## BaNi₃(CO₃)₄ (R32)
r2SCAN+U results
Vzz at the Ba nucleus: -11.8 ×10²¹ V/m²
Ba quadrupolar asymmetry parameter ηQ: 0.00
magnitude of the Ba quadrupole coupling constant: 67.3 MHz
Ba NQR frequency ν_NQR (highest line): 33.7 MHz
Vzz at the Ni nucleus: 1.48 ×10²¹ V/m²
Ni quadrupolar asymmetry parameter ηQ: 0.07

## Y3Pt2Sn4 (C2/m)
r2SCAN meta-GGA results
orbital-resolved DOS at EF for Y 4d (eV⁻¹ per Y atom): 0.55
orbital-resolved DOS at EF for Pt 5d (eV⁻¹ per Pt atom): 0.19
orbital-resolved DOS at EF for Sn 5s (eV⁻¹ per Sn atom): 0.020
orbital-resolved DOS at EF for Sn 5p (eV⁻¹ per Sn atom): 0.34

## Hf-Ni-Zn-Al compound HfNi₂ZnAl₄ (I4/mmm)
r2SCAN meta-GGA results
reflectance at a wavelength of 450 nm: 47 %
reflectance at a wavelength of 550 nm: 46 %
reflectance at a wavelength of 633 nm: 47 %
reflectance at a wavelength of 650 nm: 47 %

## strontium indium oxide (Sr₄InO₅) (I4)
r2SCAN meta-GGA results
color coordinate L*: 42
CIE a*: -1
CIE b*: -8
chroma in the CIE L*a*b* colour space: 8

## Sr2AgO3 (Immm)
r2SCAN meta-GGA results
imaginary dielectric function ε2 (interband only) at 0.5 eV: 0.00
imaginary dielectric function ε2 (interband only) at 0.75 eV: 0.00
imaginary dielectric function ε2 (interband only) at 1 eV: 0.00
imaginary dielectric function ε2 (interband only) at 1.25 eV: 0.00
imaginary dielectric function ε2 (interband only) at 1.5 eV: 0.00
imaginary dielectric function ε2 (interband only) at 2 eV: 0.05

## Co-Rh-Ga compound CoRh₂Ga₃ (P4/mmm)
r2SCAN meta-GGA results
color coordinate L*: 74
CIE a*: 0.00
CIE b*: -1
chroma in the CIE L*a*b* colour space: 1

## AgAsOSe (P2₁)
r2SCAN meta-GGA results
calculated band gap: 1.5 eV

## VCoGa5 (P4/mmm)
r2SCAN meta-GGA results
occupation n_3d per V atom: 4.0
centre of gravity of the occupied V 3d states with respect to the Fermi energy: -1.79 eV
occupation n_3d per Co atom: 8.1
centre of gravity of the occupied Co 3d states with respect to the Fermi energy: -1.93 eV
occupation n_4s per Ga atom: 1.0
centre of gravity of the occupied Ga 4s states with respect to the Fermi energy: -7.18 eV

## Nb2VFe (P4/mmm)
r2SCAN meta-GGA results
heat of formation: 0.0 eV/atom

## europium gadolinium copper sulfide (EuGdCuS₃) (Cmcm)
r2SCAN meta-GGA results
average Bader charge of Eu: 1.53 e
average Bader charge of Gd: 1.87 e
average Bader charge of Cu: 0.39 e
average Bader charge of S: -1.26 e

## K4ZnPu3O12 (Im-3m)
r2SCAN+U results
average Bader charge of K: 0.86 e
average Bader charge of Zn: 1.41 e
average Bader charge of Pu: 2.68 e
average Bader charge of O: -1.07 e

## Sc-Mg-Au compound ScMg₂Au₂ (Pmmn)
r2SCAN meta-GGA results
imaginary dielectric function ε2 (interband only) at 0.5 eV: 80
imaginary dielectric function ε2 (interband only) at 0.75 eV: 48
imaginary dielectric function ε2 (interband only) at 1 eV: 32
imaginary dielectric function ε2 (interband only) at 1.25 eV: 24
imaginary dielectric function ε2 (interband only) at 1.5 eV: 19
imaginary dielectric function ε2 (interband only) at 2 eV: 14

## V-W-Mo compound V₃WMo (C2/m)
r2SCAN meta-GGA results
color coordinate L*: 81
CIE a*: -1
CIE b*: 2
chroma in the CIE L*a*b* colour space: 2

## silver mercury gallium telluride (AgHg₂GaTe₄) (I4̄2m)
GW (G0W0 from HSE06) results
calculated Eg^dir: 0.76 eV
renormalisation factor Z at the valence-band maximum: 0.75
QP renormalization factor Z_CBM: 0.77

## Pd-Pt-Al compound PdPt₃Al₄ (R3)
r2SCAN meta-GGA results
ρ × λ (worst axis): 35.4 ×10⁻¹⁶ Ω m²

## Ca4In3Ga (P4/mmm)
r2SCAN meta-GGA results
Vzz at the Ga nucleus: 1.19 ×10²¹ V/m²
Ga quadrupolar asymmetry parameter ηQ: 0.00
magnitude of the Ga quadrupole coupling constant: 4.90 MHz
Ga NQR frequency ν_NQR (highest line): 2.45 MHz